Simulation summary

formula	symmetry	functional	remark	E_form [eV per atom]
orthorhombic Sc5As4Se	Immm, no. 71	SevenNet-l3i5 (machine-learned potential)	-	-1.5
VWZr2C4	R-3m	DFT-PBEsol	-	-0.6
orthorhombic RuNiCo6	Pmm2, no. 25	BEEF-vdW	doubtful: it includes the strain energy of another functional's geometry	0.1
tetragonal Ge3C2	I-4m2, no. 119	DFT-PBEsol	-	0.8
orthorhombic ScGeNO2	Imma, no. 74	SevenNet-l3i5+D3(BJ) (machine-learned potential)	-	-1.8
monoclinic Hf2ZrSnSe8	C2/m, no. 12	BEEF-vdW	doubtful: it includes the strain energy of another functional's geometry	-1.0
orthorhombic Zn4SSe3	Pmn21, no. 31	DFT-HSE06	-	-0.9
cubic Mg6SnO8	Fm-3m, no. 225	PBEsol+D3(BJ)	doubtful: it includes the strain energy of another functional's geometry	-2.6